DFT results

An In atom (bonded to 5 O; 3.00 Å from the defect) at interstitial H (charge -1; as a hydroxyl; nearest metals Zn at 2.4 Å, In at 2.8 Å, In at 2.9 Å, In at 3.0 Å and In at 3.1 Å) in amorphous In-Zn mixed oxide with a molar In-to-Zn ratio of 2:1 was studied in DFT-r2SCAN (remark: such values missed their lab check, which had only other elements; a learned potential made the glass; metals trap two of the electrons, and in HSE06 such forms are almost never as stable as charge +1), where its C_Q(¹¹⁵In) equals 381 MHz and its η (EFG) equals 0.48. Within ωB97M-V//ωB97X-D3(BJ), the metathesis reaction Co(CH₂CHCH₂)(CO)₃ + SiCl₄ → CoCl(CO)₃ + SiCl₃CH₂CHCH₂ in the gas phase (remark: not checked against measurements) is found to have a H(TS) − H(separated reactants) at 298 K for triplet step 1 of 2 of 129.7 kJ mol⁻¹. A Si atom (bonded to 3 C at 1.87 to 1.88 Å and 1 Si at 2.17 Å; bonded to the added Si; 1.9 Å into the 4H-SiC from the interface) at Si on C's site (charge 0; 3.7 Å into the 4H-SiC from the interface) in a stack of SiO2 on 4H-SiC(11-20) was studied in HSE06 ΔSCF (remark: atoms' shifts narrowly missed their lab check; one small model of the interface; the frozen core made Si's shifts 12% too large in test molecules), where its ΔBE(Si 2p) vs. the interior average of defect-free 4H-SiC equals -0.68 eV. Within HSE06 ΔSCF on r2SCAN+rVV10 geometries, a C atom (in CH3In; bonded to 3 H and In) of the adsorbed product of the step InMe2* → InMe* + Me* (earlier: InMe3 dissociates at its bond to Me) on bare Ge(100), with buckled dimers (p(2×2)) (coverage 0.78 per nm²) (remark: not checked against measurements; the product may have lower forms) is found to have a C 1s core-electron binding energy shift (ΔCEBE) from C attached to 3 H and one In in gaseous Me3In of -1.15 eV. The point defect Co(Ge) in rutile germanium dioxide (charge -2, spin 3/2, about D2h symmetry, nucleus: Ge with 6 O at 1.81 to 1.96 Å, 3.4 Å from the atom with the most spin, mean of 4 alike) was studied in DD-PBE0 on HSE06 geometries (remark: the isotropic part lacks core polarization), where its ⁷³Ge isotropic HF parameter a equals -0.92 MHz and its ⁷³Ge axial hyperfine parameter b (defined by A∥ = a + 2b) equals -0.07 MHz. Within DFT-r2SCAN, vacancy-assisted Pd migration in cubic rhodium aluminide in Pm-3m (on Al's site, paired with a vacancy of Al) (remark: not checked against measurements; an upper bound; activation energies built on it missed their lab check) is found to have a 3D migration barrier of 3.13 eV and a highest transition-state energy among the impurity hops, referenced to the ground-state impurity–vacancy complex of 1.84 eV. Within rev-vdW-DF2//r2SCAN+rVV10, the reaction GaCl(g) → GaCl* (adsorption of a growth species) on H-covered InN(000-1) (H on three top atoms in four, 1.30 nm² cell) (remark: not checked against measurements) is found to have an adsorption energy Ead (more negative means stronger binding) of -1.47 eV. Within HSE06 on r2SCAN geometries, an In atom (bonded to 5 O; 3.54 Å from the defect) at an O vacancy with one H 2.6 Å away (charge -1; as H on metal; the missing O was bonded to 2 In and 2 Zn; the metals nearest to the vacant site are Zn at 1.6 Å, In at 1.9 Å, In at 2.1 Å, Zn at 2.5 Å and Zn at 3.5 Å) in In-Ga-Zn oxide (amorphous, 2:1:1 metal atomic ratio) (remark: such values missed their lab check, which had only other elements; a learned potential made the glass; metals trap two of the electrons, and in HSE06 such forms are almost never as stable as charge +1) is found to have a C_Q(¹¹⁵In) of -188 MHz. An ordered monolayer of the sulfonic acid C6H6O3S (R-SO3H → RSO3* + H*, R = phenyl, H* on a surface anion) on pristine (10-10) face of AlN (3.24 molecules per nm², 1 per cell) was studied in rev-vdW-DF2 (remark: this kind of calculation missed its lab check; such tilts were far too large), where its tail tilt angle θ from the surface normal equals 50 deg. Hf(Si)–Liᵢ in quartz (silica) in P3₂21 (charge 0, spin 1/2, about C2 symmetry, nucleus: Hf with 4 O at 1.94 to 2.05 Å, part of the defect and with the most spin) was studied in DFT-HSE06 (remark: hardly checked against measurements for such a metal; this charge is never the stable one; the orbital term is left out, and may be large; the isotropic part lacks core polarization), where its isotropic component of the ¹⁷⁷Hf hyperfine tensor equals 704 MHz and its ¹⁷⁷Hf anisotropic hyperfine parameter b (A∥ = a + 2b) equals 7.25 MHz. Within r2SCAN+rVV10 on rev-vdW-DF2 geometries, an ordered monolayer of the phosphonic acid C11H26NO3P (R-PO(OH)2 → RPO3H* + ½ H2, R = 11-aminoundecyl) on adsorbate-free Ag(111) surface (4.63 molecules per nm², 1 per cell) (remark: not checked against measurements) is found to have an energy change per molecule on reaction of the gas with the uncoated surface (negative if energy is released) of -2.33 eV and a substrate work function before coating of 4.53 eV. A surface Ti atom (bonded to 6 O; 1.6 Å below the adsorbate-free surface's top heavy atom) beside intact adsorbed HfCl4 on hydroxylated anatase TiO2(001), with 4.7 terminal OH per nm² (coverage 0.78 per nm²) was studied in HSE06 ΔSCF on r2SCAN+rVV10 geometries (remark: its lab check passed, but had no case like this; the real surface's full reconstruction is left out; its calibration, in a metal, may not carry over; less sure, as electrons probably drifted into a level that the hole pulls down; less sure for a transition metal in a compound), where its Ti 2p3/2 binding energy (referenced to the vacuum level of the adsorbate-free surface, calibrated to one measured line) equals 464.07 eV.